low-cristobalite SiO2(101) (single-silanol coverage: 4.9 nm⁻²), band of the O-H stretch of OH bonded to Hf (the highest in wavenumber of 3 such; one mode per cell) at the reacting site after the step O-Hf(C5H5)(OH)2* + H2O → O-Hf(OH)3* + CpH (earlier: HfCp(NMe2)3 binds at O-H and loses NMe2 as HNMe2, then H2O replaces the grafted group's NMe2 with OH, releasing HNMe2 (twice)), 1.6 nm² surface cell | PBEsol (remark: such values missed their lab check in r2SCAN+rVV10; the product may have lower forms) | harmonic wavenumber: 3833 cm-1
[Hf(C6H10NO4)(OH)(H2O)2] (solvent: water), distorted capped trigonal prismatic, singlet, ligand bound by 2 alcohol O, 1 amine N and 1 carboxyl O; ligand, in any protonation state: bicinate | B3LYP-D4/C-PCM with no outer waters | O-H bond length of the most positive H: 0.971 Å | zero-point energy: 605.8 kJ/mol | coordination number of Hf: 7